Simulation summary

r2SCAN meta-GGA gives decohesion between adjacent (100) planes in boron phosphide (F-43m) (complementary P- and B-terminated surfaces, initial interplanar distance 1.13 Å at the cleavage plane) a number of broken bonds per unit area of 19.5 per nm² and a longitudinal modulus along the plane normal of 362 GPa.